First-principles data

Calculations on MnPd7Sb2Te2 (I4/mmm) with r2SCAN yield a resistivity times mean free path along worst axis of 38.4 ×10⁻¹⁶ Ω m² and a spin polarisation of current of -5 %. Calculations on YSi (yttrium silicide) (Pnma, orthorhombic) with r2SCAN yield a resistivity times mean free path along worst axis of 43.4 ×10⁻¹⁶ Ω m². Calculations on intermetallic Ca<sub>2</sub>PdGa<sub>10</sub> (I4/mmm, tetragonal) with r2SCAN yield a resistivity times mean free path along worst axis of 39.9 ×10⁻¹⁶ Ω m². Calculations on Ti2RhIr (Cmcm) with r2SCAN yield a resistivity times mean free path along worst axis of 80.3 ×10⁻¹⁶ Ω m². With r2SCAN+rVV10, we obtain for La<sub>4</sub>SiSnTe<sub>2</sub> (P2/m, monoclinic) a resistivity times mean free path along worst axis of 179 ×10⁻¹⁶ Ω m². With r2SCAN, we obtain for ScHf2Co4Si4 (Immm) a resistivity times mean free path along worst axis of 33.9 ×10⁻¹⁶ Ω m² and a spin polarisation of current of 10 %. With r2SCAN, we obtain for Ti4NiZn3 (P4/mmm) a resistivity times mean free path along worst axis of 144 ×10⁻¹⁶ Ω m². With r2SCAN, we obtain for Ti2Co2Ag (P4/mbm) a resistivity times mean free path along worst axis of 21.3 ×10⁻¹⁶ Ω m². Calculations on intermetallic Sr<sub>2</sub>Rh<sub>2</sub>Zn (Immm, orthorhombic) with r2SCAN yield a resistivity times mean free path along worst axis of 30.7 ×10⁻¹⁶ Ω m². Calculations on intermetallic Ag<sub>6</sub>ZnAl<sub>5</sub> (C2/m, monoclinic) with r2SCAN yield a resistivity times mean free path along worst axis of 13.1 ×10⁻¹⁶ Ω m². With r2SCAN, we obtain for HfTiNbPd (P4mm) a resistivity times mean free path along worst axis of 15.8 ×10⁻¹⁶ Ω m². With r2SCAN, we obtain for Sc4V2Ge3C3 (C2/c) a resistivity times mean free path along worst axis of 54.2 ×10⁻¹⁶ Ω m².